Simulation summary

r2SCAN run on amorphous InGaZnO4 of low density (4.75 g/cm³), In atom (neighbours O at 2.07, 2.09, 2.17, 2.18 and 2.28 Å; nearest metal Ga at 3.01 Å; 4.96 Å from the defect) at an O vacancy (charge +1; the missing O was bonded to 2 Ga and 1 Zn; nearest metals Ga at 1.7 Å, Ga at 1.9 Å, Zn at 2.3 Å, Ga at 3.6 Å and In at 3.8 Å) (remark: not checked against measurements; a learned potential made the glass; this method's Ga and In couplings were 30 to 70% too small in two measured radicals; the isotropic part lacks core polarization; this form is never the stable one in HSE06) finished: isotropic hyperfine interaction with the indium-115 nucleus = 145 MHz, weakest principal hyperfine coupling to the indium-115 nucleus = 143 MHz, principal hyperfine parameter A_ii of ¹¹⁵In (second largest in magnitude) = 143 MHz, A_max(¹¹⁵In) (hyperfine principal value of largest magnitude) = 148 MHz
LAK on r²SCAN geometries run on amorphous In-Ga-Zn oxide (In:Ga:Zn = 3:1:2), In atom (neighbours O at 2.13, 2.13, 2.17, 2.21 and 2.23 Å; H at 1.87 Å; nearest metal Ga at 3.12 Å; 1.87 Å from the defect) at interstitial H (charge 0; as H on metal; nearest metals Zn at 1.7 Å, In at 1.9 Å, In at 2.8 Å, Zn at 2.9 Å and Zn at 3.0 Å) (remark: a learned potential made the glass; the structure isn't a minimum in HSE06; the isotropic part lacks core polarization; this form is never the stable one in HSE06) finished: isotropic hyperfine interaction with the indium-115 nucleus = -12.0 MHz, weakest principal hyperfine coupling to the indium-115 nucleus = 27.0 MHz, principal hyperfine parameter A_ii of ¹¹⁵In (second largest in magnitude) = -29.0 MHz, A_max(¹¹⁵In) (hyperfine principal value of largest magnitude) = -33.0 MHz